| Compound | Symmetry | Case | Method | Remark | Result |
|---|---|---|---|---|---|
| NbTi4Zr2N7 | R-3m, #166 | O atom occupying a N lattice site (site 2 of 4), doped with 14.3% oxygen | HISS | - | density of states within about 0.4 eV of the Fermi level 0.312 states/eV per atom |
| Cd6S2SeTe3 | P3m1, #156 | - | r2SCAN | - | computed widest gap near the Fermi level 0.539 eV; computed gap between filled and empty levels 0.539 eV |
| CuBa2Si2O7 | P-42_1m, #113 | Bi atom occupying a Si lattice site, 1 of 8 replaced | B3LYP | doubtful | computed widest gap near the Fermi level 2.297 eV |
| NbS2Br2 | C2/m, #12 | 2D sheet, layer number N = 1 | HSE06+D3 | - | cleavage energy 0.19 J/m² |
| InAu6 | P4/mmm, #123 | Ga atom occupying an In lattice site, 1 of 4 replaced | r2SCAN | - | lattice constant a 4.028 Å; lattice constant c 8.279 Å; mean distance from the doped site to its 12 nearest neighbours 2.897 Å; change in volume per atom -0.895 % |
| Ga4In4S3Se5 | P3m1, #156 | neutral vacancy on the Ga sublattice (next to 1 In and 3 S), periodic cell with 48 atoms | rVV10 | doubtful: the moment doesn't fit the electron count, so bands are partly filled on this k-mesh | net spin moment of the cell 0.625 μB; largest spin moment on one atom 0.050 μB |
| Ag3VTe4 | P-43m | - | HSE06 | - | computed widest gap near the Fermi level 1.410 eV; computed gap between filled and empty levels 1.410 eV |
| Sn2Pb2SSe3 | P4mm, #99 | (110) surface plane, d_slab = 9.0 Å | PBEsol | - | electron affinity 3.75 eV |
| Ga2In2Se3S | Fmm2, #42 | - | SCAN+rVV10 | doubtful: it includes the strain energy of another functional's geometry | energy of formation -0.55 eV per atom |
| Pd5Sc4Ca | - | slab model of the (110) surface, roughly 9 angstroms thick, using the ordered phase's crystallographic axes, outermost calcium atoms replaced by strontium | HSE06 | - | work function 3.22 eV |
| NiPdCo2 | P-6m2, #187 | neutral C interstitial defect, 36-atom supercell, referenced to the pure elements | SevenNet-l3i5 (machine-learned potential) | - | defect formation energy -0.07 eV |
| AlWO4 | Cmmm, #65 | (010) surface plane, d_slab = 10.0 Å | r2SCAN+rVV10 | - | density of states within about 0.2 eV of the Fermi level 0.316 states/eV per atom |
| YSc2GaN4 | R3m | neutral Y-on-Sc antisite (site 3 of 4), 48-atom cell | HSE06 | - | mean outward shift of the defect site's first shell of neighbours 0.084 Å; largest shift of a host atom 0.086 Å |
| NbAuS3 | P2_1/m, #11 | Ru atom occupying a Nb lattice site, 1 of 6 replaced | r2SCAN+D3(BJ) | - | lattice constant a 7.431 Å; lattice constant b 3.211 Å; lattice constant c 9.081 Å; mean distance from the doped site to its 7 nearest neighbours 2.436 Å; change in volume per atom -1.846 % |
| Si2GeSn | P3m1, #156 | Sb atom occupying a Sn lattice site (next to 3 Ge and 1 Si), 1 of 12 replaced | r2SCAN | doubtful | substitution energy 0.49 eV |
| Ni7Co3 | C2/m, #12 | neutral vacancy on the Co sublattice (next to 12 Ni), periodic cell with 30 atoms | PBEsol | - | density of states within about 0.4 eV of the Fermi level 1.247 states/eV per atom; spin polarisation near the Fermi level -67.53 %; net spin moment of the cell 27.18 μB; largest spin moment on one atom 1.767 μB |